Simulation summary

N on O's site in amorphous InGaZnO4 of low density (5.24 g/cm³) (at an O site originally bonded to Zn at 2.02 Å, Zn at 2.04 Å, In at 2.22 Å, In at 2.23 Å) was studied in HSE06 hybrid DFT (remark: a learned potential made the glass; not checked against measurements, and a related check on crystals missed; a single hole may be bound too weakly; one site in one model; includes a lasting rearrangement of the glass), where its effective Hubbard correlation energy U of the defect equals -0.38 eV.
The reaction [C4H12NSi]* + Mo(CO)6 → [C4H12NSi]Mo(CO)5* + CO at a full inhibitor layer of bis(dimethylamino)dimethylsilane (bound by SiMe2(NMe2)2 + H* → SiC4H12N* + C2H7N; 2.1 per nm²) on amorphous SiO2 with 4.1×10¹⁴ OH/cm² (surface cell area 1.45 nm²) was studied in HSE06-D3(BJ)//r²SCAN+rVV10 (remark: not checked against measurements; one patch of a glass that a learned potential made; the slab has a lower form), where its apparent barrier (transition state vs. separated reactants) equals 1.10 eV, its ΔE‡ (from the adsorbed state) equals 1.69 eV, its ΔE_rxn (separated reactants → adsorbed products) equals 0.33 eV and its reaction energy to the fully separated products, referenced to the separated reactants equals 0.34 eV.